When Hf5Nb3N8 (space group P2/m, No. 10) (-1.5% uniaxial strain along [100]) is calculated with revPBE, the average DOS within approximately ±0.4 eV of the Fermi level is 0.320 states/eV per atom.
We ran r²SCAN on rock-salt MgSe (space group Fm-3m) and found that its mean atomic volume is 20.5 Å^3/atom.
We ran PBEsol on VO2 (space group I4/mmm, No. 139) (+2% uniaxial strain along [001]) and found that its lattice parameter a is 9.703 Å, its cell parameter along the c axis is 5.892 Å, its calculated density is 1.986 g/cc, its mean nearest-neighbour distance is 1.764 Å, its min. V–1NN distance is 1.763 Å and its maximum first-shell V–neighbour separation r_max is 1.765 Å. Experimentally, unstrained VO2 (P21/c) has a density of 4.65 g/cm³.
We ran HSEsol on ReO3-type FeF3 (space group Pm-3m, No. 221) (+1.6% biaxial strain in the (001) plane) and found that its computed band-gap energy is 3.42 eV.
We ran BLYP on Co2OS (space group P-6m2, No. 187) (at 2.5 GPa) and found that its lowest optical phonon frequency at Γ (imaginary shown as negative) is 131.0 cm^-1.
When Mg8S4Se3Te (space group P3m1, No. 156) is calculated with r²SCAN, the directionally averaged hole effective mass (harmonic mean) is 0.491 m_0.
When LiFeMnO4 (space group Imma, No. 74) is calculated with PBE, the mean atomic volume is 10.0 Å^3/atom.
When MgScGaO4 (space group R3m, No. 160) (+1.5% uniaxial strain along [0001]) is calculated with PET-OMat-S (machine-learned potential), the strain energy E_s is 1.373 meV/atom and the longitudinal stress in uniaxial tension (+) or compression (−) is 2.450 GPa.